{"formula": "monoclinic C1 Ge1 O4", "sg": "#5", "xc": "MACE-MPA-0+D3(BJ) (machine-learned potential)", "formation energy [eV per atom]": -1.49}
{"formula": "monoclinic germanium dioxide", "sg": "#15", "xc": "PBE", "formation energy [eV per atom]": -1.59, "experiment": "GeO2 (phase not stated): formation enthalpy = -580 kJ/mol (298 K)"}
{"formula": "orthorhombic As2 Cr4 Y1", "sg": "#58", "xc": "PBE", "formation energy [eV per atom]": -0.33}
{"formula": "tetragonal Cs1 F2 Tl1", "sg": "#123", "xc": "PBE", "formation energy [eV per atom]": -2.14}
{"formula": "monoclinic ordered Ge0.125Si0.875C", "sg": "#6", "xc": "PBEsol", "formation energy [eV per atom]": -0.19}
{"formula": "NaAgO", "sg": "I4/mmm", "xc": "RPBE", "remark": "doubtful: it includes the strain energy of another functional's geometry", "formation energy [eV per atom]": -0.75}
{"formula": "tetragonal Hf1 O6 Ru1 Sr2", "sg": "#123", "xc": "MACE-MPA-0 (machine-learned potential)", "formation energy [eV per atom]": -2.70}
{"formula": "Sr2RhO4", "sg": "I4/mmm", "xc": "RPBE", "remark": "doubtful: it includes the strain energy of another functional's geometry", "formation energy [eV per atom]": -1.98}
{"formula": "rhombohedral B1 Be2 F2 O3 Rb1", "sg": "#155", "xc": "r2SCAN+D3(BJ)", "formation energy [eV per atom]": -3.02}
{"formula": "trigonal Mn3 Ni2 Pt1 Sb3", "sg": "#156", "xc": "PET-OMat-S (machine-learned potential)", "formation energy [eV per atom]": -0.26}
{"formula": "monoclinic Al8 Fe3 K1 O17", "sg": "#8", "xc": "PBE+U", "formation energy [eV per atom]": -2.90}
{"formula": "rhombohedral Al3 O6 Sc1", "sg": "#146", "xc": "LDA", "formation energy [eV per atom]": -3.68}